Relaxed structures from a DFT study of Al on Zr's site next to N on O's site in HfZrO4 (Pc); polar orthorhombic phase, Hf and Zr in alternate (001) planes, at a 3-fold site of O

They can include metastable forms, forms that only their symmetry keeps from distorting, and reference structures, such as a clean host or a free molecule. Many lattices were held, and may come from another functional. Learned potentials proposed many of the starting structures, and made any amorphous part.

A supercell with the defect (1 Al, 16 Hf, 1 N, 63 O and 15 Zr atoms, charge +1, net moment 1 μB), relaxed in r2SCAN:
96
Lattice="10.5309 0 -0.0159 -0.0154 5.0511 10.1562 5.2654 -10.1022 -0.008" pbc="T T T"
Hf 5.446 -8.974 0.045
Hf 13.332 -6.198 0.001
O 9.325 -4.912 1.249
O 1.558 -0.065 1.176
O 6.685 -5.271 1.259
O 11.947 -4.994 1.272
O 4.101 -4.856 1.289
O 6.757 -0.196 1.272
O 4.139 0.155 1.276
O 9.385 0.098 1.37
O 8.848 -2.375 1.685
N 10.271 -2.423 1.699
O 5.939 -7.936 1.823
O 11.246 -7.89 1.758
O 8.589 -7.239 1.79
O 13.818 -7.183 1.81
O 6.049 -2.852 1.786
O 3.241 -2.187 1.804
Zr 5.111 -6.273 2.537
Zr 10.375 -6.24 2.539
Zr 5.109 -1.193 2.545
Zr 2.479 1.166 2.534
Zr 7.742 1.19 2.537
Zr 7.697 -3.987 2.558
Zr 13.133 -3.906 2.616
Al 10.222 -0.915 2.899
O 1.125 -0.182 3.749
O 6.494 -5.259 3.812
O 11.752 -5.229 3.808
O 3.875 -4.892 3.849
O 9.12 -4.866 3.817
O 6.455 -0.19 3.814
O 3.822 0.16 3.83
O 9.083 0.195 3.848
O 12.414 -7.917 4.344
O 9.792 -7.256 4.338
O 7.155 -2.86 4.321
O 12.385 -2.839 4.282
O 4.486 -2.245 4.311
O 9.783 -2.136 4.323
O 15.052 -7.247 4.352
O 1.899 2.175 4.39
Hf 8.075 -6.25 5.091
Hf 13.303 -6.247 5.082
Hf 5.441 -3.875 5.092
Hf 10.672 -3.845 5.053
Hf 2.769 -1.174 5.066
Hf 8.035 -1.188 5.102
Hf 5.415 1.16 5.089
Hf 10.694 1.193 5.084
O 6.681 -5.233 6.321
O 11.938 -5.218 6.327
O 9.315 -4.865 6.33
O 14.57 -4.849 6.333
O 6.666 -0.179 6.346
O 11.943 -0.179 6.308
O 9.304 0.191 6.348
O 4.036 0.183 6.356
O 11.216 -2.87 6.848
O 5.945 -2.864 6.857
O 3.309 -2.168 6.858
O 8.576 -2.18 6.871
O 0.679 2.166 6.905
O 5.939 2.18 6.876
O 3.307 2.887 6.909
O 8.561 2.891 6.862
Zr 10.369 -6.223 7.611
Zr 15.628 -6.225 7.577
Zr 7.721 -3.877 7.62
Zr 12.994 -3.849 7.598
Zr 5.085 -1.192 7.647
Zr 10.358 -1.189 7.591
Zr 2.458 1.185 7.635
Zr 7.719 1.2 7.613
O 6.464 -5.244 8.864
O 11.763 -5.234 8.89
O 9.117 -4.85 8.889
O 14.38 -4.832 8.911
O 6.472 -0.166 8.895
O 11.734 -0.205 8.882
O 3.829 0.2 8.919
O 9.099 0.177 8.887
O 9.741 2.846 9.321
O 7.122 -2.846 9.402
O 12.425 -2.835 9.418
O 9.782 -2.207 9.41
O 7.165 2.22 9.434
O 4.529 2.855 9.436
O 4.507 -2.182 9.47
O 1.831 2.205 9.484
Hf 10.702 -3.872 10.138
Hf 8.053 -1.208 10.138
Hf 5.442 1.188 10.143
Hf 10.606 1.162 10.063
Hf 2.787 3.886 10.141
Hf 8.089 3.924 10.114

A supercell with the defect (1 Al, 16 Hf, 1 N, 63 O and 15 Zr atoms, charge +1, net moment 1 μB), relaxed in HSE06:
96
Lattice="10.5309 0 -0.0159 -0.0154 5.0511 10.1562 5.2654 -10.1022 -0.008" pbc="T T T"
Hf 10.717 -8.918 -0.008
Hf 8.071 -6.265 -0.007
Hf 13.335 -6.205 0.006
Hf 5.457 -3.858 -0.005
Hf 5.448 -8.971 0.055
O 1.577 -0.047 1.17
O 6.697 -5.261 1.265
O 11.961 -4.978 1.273
O 4.113 -4.869 1.296
O 9.337 -4.923 1.257
O 6.767 -0.18 1.275
O 4.154 0.141 1.281
O 9.388 0.097 1.373
O 11.258 -7.871 1.747
O 8.843 -2.387 1.674
N 10.242 -2.419 1.698
O 5.953 -7.921 1.81
O 8.602 -7.256 1.779
O 13.833 -7.199 1.798
O 6.057 -2.84 1.776
O 3.249 -2.205 1.791
Zr 5.111 -6.277 2.544
Zr 2.476 1.167 2.543
Zr 7.739 1.194 2.545
Zr 10.371 -6.243 2.551
Zr 7.692 -3.987 2.568
Zr 13.14 -3.91 2.625
Zr 5.108 -1.198 2.556
Al 10.215 -0.916 2.909
O 1.11 -0.166 3.748
O 6.482 -5.247 3.812
O 11.743 -5.22 3.807
O 9.108 -4.878 3.819
O 6.438 -0.18 3.815
O 3.806 0.144 3.831
O 3.866 -4.907 3.853
O 9.063 0.184 3.853
O 12.405 -7.906 4.33
O 9.784 -7.267 4.325
O 15.045 -7.261 4.335
O 7.147 -2.852 4.308
O 12.379 -2.831 4.265
O 4.48 -2.261 4.296
O 9.774 -2.144 4.324
O 7.156 -7.916 4.368
Hf 8.075 -6.256 5.101
Hf 13.305 -6.254 5.091
Hf 5.443 -3.873 5.102
Hf 10.676 -3.842 5.059
Hf 2.772 -1.185 5.077
Hf 8.036 -1.197 5.113
Hf 5.416 1.165 5.098
Hf 10.694 1.197 5.093
O 6.693 -5.222 6.327
O 11.952 -5.206 6.332
O 9.328 -4.877 6.334
O 14.583 -4.861 6.342
O 11.958 -0.167 6.312
O 6.68 -0.164 6.352
O 4.051 0.172 6.362
O 9.318 0.179 6.356
O 11.231 -2.853 6.833
O 5.959 -2.847 6.845
O 3.325 -2.183 6.847
O 8.576 2.874 6.848
O 8.587 -2.195 6.866
O 0.692 2.182 6.894
O 5.954 2.197 6.864
O 3.321 2.871 6.897
Zr 10.367 -6.224 7.618
Zr 15.626 -6.228 7.588
Zr 7.717 -3.875 7.631
Zr 12.992 -3.844 7.604
Zr 10.355 -1.194 7.599
Zr 2.454 1.186 7.643
Zr 7.717 1.204 7.622
Zr 5.086 -1.192 7.655
O 6.452 -5.232 8.864
O 11.751 -5.222 8.891
O 9.106 -4.862 8.89
O 14.367 -4.843 8.912
O 6.46 -0.153 8.897
O 11.721 -0.194 8.879
O 3.816 0.189 8.92
O 9.09 0.17 8.893
O 9.731 2.837 9.312
O 7.116 -2.835 9.389
O 12.417 -2.825 9.402
O 9.776 -2.216 9.397
O 7.155 2.232 9.418
O 4.523 2.844 9.419
O 4.501 -2.19 9.454
O 1.822 2.215 9.468
Hf 10.603 1.162 10.067
Hf 2.79 3.881 10.148
Hf 8.083 3.926 10.116

A supercell with the defect (1 Al, 16 Hf, 1 N, 63 O and 15 Zr atoms, charge +1, net moment 1 μB), relaxed in PBEsol:
96
Lattice="10.5309 0 -0.0159 -0.0154 5.0511 10.1562 5.2654 -10.1022 -0.008" pbc="T T T"
Hf 5.445 -8.973 0.042
Hf 13.332 -6.2 0.001
O 1.542 -0.078 1.195
O 6.679 -5.276 1.265
O 11.944 -4.995 1.281
O 4.1 -4.858 1.296
O 9.321 -4.914 1.256
O 6.744 -0.197 1.274
O 4.128 0.159 1.282
O 9.366 0.103 1.363
O 8.836 -2.389 1.668
N 10.244 -2.427 1.683
O 5.942 -7.938 1.824
O 11.249 -7.886 1.756
O 8.593 -7.24 1.789
O 13.822 -7.187 1.811
O 6.053 -2.852 1.786
O 3.248 -2.191 1.803
Zr 5.109 -6.273 2.536
Zr 10.374 -6.236 2.537
Zr 5.105 -1.192 2.542
Zr 2.48 1.167 2.533
Zr 7.738 1.185 2.532
Zr 7.69 -3.993 2.559
Zr 13.135 -3.911 2.617
Al 10.245 -0.911 2.882
O 6.492 -5.261 3.818
O 11.754 -5.231 3.812
O 9.12 -4.866 3.821
O 1.143 -0.181 3.766
O 6.46 -0.194 3.813
O 3.829 0.164 3.832
O 9.092 0.203 3.848
O 3.877 -4.892 3.852
O 12.42 -7.923 4.339
O 9.798 -7.252 4.334
O 7.159 -2.863 4.318
O 12.39 -2.84 4.276
O 4.491 -2.24 4.308
O 9.787 -2.137 4.321
O 15.058 -7.24 4.351
O 1.905 2.174 4.385
Hf 8.08 -6.25 5.091
Hf 13.306 -6.249 5.081
Hf 5.445 -3.873 5.092
Hf 10.676 -3.846 5.052
Hf 2.774 -1.171 5.067
Hf 8.043 -1.187 5.097
Hf 5.42 1.159 5.085
Hf 10.699 1.196 5.087
O 6.684 -5.231 6.33
O 11.939 -5.217 6.334
O 9.317 -4.865 6.337
O 14.57 -4.849 6.338
O 11.947 -0.176 6.322
O 6.667 -0.179 6.351
O 4.038 0.184 6.363
O 9.306 0.191 6.354
O 11.221 -2.865 6.846
O 5.95 -2.861 6.859
O 3.315 -2.17 6.857
O 8.581 -2.182 6.87
O 0.685 2.172 6.906
O 5.945 2.184 6.871
O 3.314 2.883 6.907
O 8.568 2.888 6.862
Zr 10.367 -6.223 7.609
Zr 15.627 -6.22 7.576
Zr 7.721 -3.876 7.619
Zr 12.992 -3.849 7.594
Zr 5.083 -1.189 7.645
Zr 10.359 -1.185 7.591
Zr 2.457 1.184 7.637
Zr 7.716 1.198 7.61
O 6.464 -5.244 8.871
O 11.761 -5.233 8.891
O 9.116 -4.85 8.892
O 14.38 -4.83 8.905
O 6.474 -0.169 8.898
O 11.736 -0.207 8.887
O 3.83 0.201 8.923
O 9.099 0.18 8.888
O 9.74 2.852 9.319
O 7.125 -2.853 9.404
O 12.427 -2.84 9.415
O 9.783 -2.203 9.404
O 7.162 2.219 9.423
O 4.528 2.858 9.432
O 4.509 -2.179 9.465
O 1.832 2.202 9.48
Hf 10.701 -3.871 10.136
Hf 8.055 -1.207 10.137
Hf 5.442 1.188 10.141
Hf 10.603 1.165 10.065
Hf 2.784 3.888 10.142
Hf 8.081 3.93 10.105

A supercell with the defect (1 Al, 16 Hf, 1 N, 63 O and 15 Zr atoms, charge +1, net moment 1 μB), relaxed in RPBE:
96
Lattice="10.5309 0 -0.0159 -0.0154 5.0511 10.1562 5.2654 -10.1022 -0.008" pbc="T T T"
Hf 5.442 -8.975 0.034
Hf 13.331 -6.198 -0.004
O 9.306 -4.901 1.244
O 1.508 -0.112 1.207
O 6.665 -5.288 1.256
O 11.925 -5.015 1.276
O 4.084 -4.843 1.284
O 6.732 -0.218 1.268
O 4.108 0.172 1.272
O 9.357 0.11 1.353
O 8.861 -2.367 1.716
N 10.288 -2.438 1.704
O 5.924 -7.955 1.848
O 11.232 -7.906 1.778
O 8.575 -7.225 1.813
O 13.804 -7.171 1.835
O 6.043 -2.862 1.806
O 3.232 -2.175 1.829
Zr 5.105 -6.269 2.527
Zr 10.371 -6.235 2.526
Zr 7.693 -3.995 2.545
Zr 5.102 -1.19 2.532
Zr 2.475 1.159 2.522
Zr 7.737 1.18 2.521
Zr 13.119 -3.908 2.601
Al 10.259 -0.903 2.861
O 6.504 -5.275 3.806
O 11.759 -5.241 3.8
O 3.883 -4.87 3.835
O 9.131 -4.85 3.808
O 1.158 -0.197 3.758
O 6.475 -0.208 3.801
O 3.842 0.182 3.819
O 9.112 0.216 3.827
O 7.179 -2.879 4.331
O 12.402 -2.854 4.291
O 4.511 -2.212 4.332
O 9.808 -2.116 4.335
O 9.818 -7.231 4.356
O 15.077 -7.215 4.374
O 1.925 2.154 4.404
O 7.174 2.159 4.367
Hf 10.671 -3.843 5.047
Hf 8.078 -6.249 5.082
Hf 13.303 -6.243 5.071
Hf 5.445 -3.87 5.082
Hf 2.771 -1.165 5.056
Hf 8.047 -1.183 5.083
Hf 5.42 1.158 5.077
Hf 10.699 1.196 5.078
O 6.668 -5.244 6.321
O 11.922 -5.229 6.324
O 9.299 -4.851 6.329
O 14.553 -4.833 6.325
O 6.651 -0.195 6.341
O 11.929 -0.19 6.315
O 9.288 0.207 6.34
O 4.021 0.199 6.352
O 5.934 -2.877 6.881
O 11.204 -2.88 6.87
O 3.297 -2.154 6.878
O 8.565 -2.168 6.888
O 0.668 2.156 6.927
O 5.926 2.167 6.897
O 3.295 2.9 6.931
O 8.548 2.906 6.883
Zr 10.362 -6.219 7.603
Zr 15.622 -6.216 7.562
Zr 7.719 -3.879 7.61
Zr 12.989 -3.851 7.585
Zr 5.08 -1.185 7.634
Zr 10.354 -1.18 7.58
Zr 2.455 1.181 7.629
Zr 7.714 1.195 7.599
O 6.474 -5.261 8.863
O 11.772 -5.25 8.88
O 9.125 -4.837 8.882
O 14.39 -4.817 8.893
O 6.484 -0.185 8.886
O 11.746 -0.222 8.878
O 3.841 0.214 8.91
O 9.106 0.189 8.872
O 9.761 2.868 9.331
O 7.143 -2.876 9.427
O 12.445 -2.861 9.439
O 9.801 -2.187 9.423
O 4.526 -2.163 9.485
O 1.853 2.181 9.504
O 7.186 2.195 9.451
O 4.545 2.879 9.456
Hf 10.701 -3.875 10.128
Hf 8.053 -1.207 10.128
Hf 5.442 1.187 10.133
Hf 10.608 1.165 10.058
Hf 2.778 3.889 10.138
Hf 8.088 3.927 10.101
